HSE gives an interstitial Mn atom in zinc-blende Si0.5Ge0.5 (an ordered alloy, charge +2, spin 5/2, about Td symmetry, nucleus: Si with 4 Ge at 2.40 to 2.47 Å and 1 Mn at 2.51 Å, 2.51 Å from the atom with the most spin, mean of 4 alike) (remark: the isotropic part lacks core polarization) an isotropic ²⁹Si hyperfine coupling a of 3.64 MHz and an axial ²⁹Si hyperfine coupling b (A∥ = a + 2b) of 0.87 MHz.
r2SCAN on HSE06 geometries predicts that a S–Te defect pair (S_Si–Te_Si) in diamond cubic Si (charge +1, spin 1/2, about Cs symmetry, nucleus: Si with 1 S at 2.29 Å and 3 Si at 2.33 to 2.36 Å, 3.97 Å from the atom with the most spin) (remark: probably depends on the cell's size; sensitive to the k-mesh; the isotropic part lacks core polarization) has an isotropic ²⁹Si hyperfine coupling a of -25.0 MHz and an axial ²⁹Si hyperfine coupling b (A∥ = a + 2b) of -7.66 MHz.
r2SCAN on HSE06 geometries predicts that Ir replacing Si in low quartz (SiO2) (charge -1, spin 1, about C2 symmetry, nucleus: Si with 4 O at 1.60 to 1.62 Å, 3.03 Å from the atom with the most spin, mean of 2 alike) (remark: the isotropic part lacks core polarization) has an isotropic ²⁹Si hyperfine coupling a of 3.71 MHz and an axial ²⁹Si hyperfine coupling b (A∥ = a + 2b) of -0.51 MHz.
PBEsol on HSE06 geometries gives a P–P defect pair (P_Si–P_Si) in sinoite (Si2N2O) (charge +1, spin 1/2, about C1 symmetry, nucleus: Si with 1 O at 1.61 Å and 3 N at 1.71 to 1.75 Å, 3.01 Å from the atom with the most spin) (remark: this charge is never the stable one; the isotropic part lacks core polarization) an isotropic ²⁹Si hyperfine coupling a of -18.4 MHz and an axial ²⁹Si hyperfine coupling b (A∥ = a + 2b) of -1.69 MHz.